First-principles data

1. InGaNSb in P2₁/m: TM (remark: doubtful: it includes the strain energy of another functional's geometry) formation energy from the elements 0.06 eV/atom
2. TaW2Mo in Immm: PBEsol+DMFT largest long-lived d-shell local moment in the paramagnetic state 0.053 Bohr magnetons, instantaneous d-shell moment (maximum over sites) 1.709 Bohr magnetons, effective mass enhancement 1.019
3. cesium sodium molybdenum chloride (CsNaMoCl₆) in P312: HSE calculated energy band gap 1.53 eV
4. hafnium tantalum aluminum carbide (HfTa₂AlC₄) in Pmmm: r²SCAN resistivity ρ at 300 K 22.4 μΩ-cm
5. lithium scandium iridium phosphide (LiScIrP) in F4̄3m: GGA-PBEsol Voigt-Reuss-Hill Poisson ratio ν_VRH 0.330, aggregate compressional wave velocity VP 5.138 km/s, shear sound speed (polycrystalline) 2.587 km/s, Debye temperature from elastic constants 361.1 K
6. BaSF in C2/m: r²SCAN formation energy from the elements -2.96 eV/atom
7. strontium scandium ruthenium oxide (Sr₂ScRuO₆) in Fm3̄m: MACE-MPA-0 (machine-learned potential) (remark: not the ground state) aggregate compressional wave velocity VP 6.899 km/s, shear sound speed (polycrystalline) 3.796 km/s, Debye temperature from elastic constants 533.6 K
8. La₃SeS₂ in P3̄m1: GGA-PBEsol in-plane ρ0 × λ (⊥ c) 13.68 10⁻¹⁶ Ω m², ρ × λ parallel to the c axis 13.91 10⁻¹⁶ Ω m², Voigt-Reuss-Hill Poisson ratio ν_VRH 0.294, aggregate compressional wave velocity VP 4.774 km/s, shear sound speed (polycrystalline) 2.580 km/s, Debye temperature from elastic constants 291.7 K
9. silver vanadium germanide (AgVGe) in P4/nmm: SevenNet-l3i5 (machine-learned potential) formation energy from the elements -0.08 eV/atom
10. RaInO₆I in P312: DFT-LDA (remark: doubtful: it includes the strain energy of another functional's geometry) formation energy from the elements -1.77 eV/atom
11. K₂S (dipotassium sulfide) in Fm3̄m: GGA-PBEsol ρ_calc 1.875 g/cm³, average distance from each atom to its closest neighbor 3.165 Å, cell parameter a 7.310 Å, average of the 4 shortest interatomic distances from the K site 3.165 Å; vs measured: density = 1.81 g/cm³ (fluorite, pycnometric), a = 7.39 Å (fluorite, X-ray diffraction)
12. ordered Cs₁.₅Li₁.₅P in R3̄m: r2SCAN+D3(BJ)-ATM total (electronic + ionic) dielectric constant 14.2
13. intermetallic CaInAl in P6̄2m: DFT-LDA (remark: doubtful) DOS within ~0.2 eV of EF 0.400 states/eV per atom
14. ordered In₀.₈Al₀.₂P in Imm2: r²SCAN hole effective mass mh* harmonically averaged over directions 0.236 m_0, largest normal-mode wavenumber at the simulation cell's Brillouin-zone center 416.7 cm^-1
15. MoSTe in Cm, -3% uniaxial strain parallel to [010]: r2SCAN+D3(BJ) (remark: without LO-TO splitting) maximum zone-center phonon frequency (no LO-TO splitting) 419 cm^-1
16. CaLu2SnO6 in R3: GGA-PBEsol mean atomic volume 13.4 Å³ per atom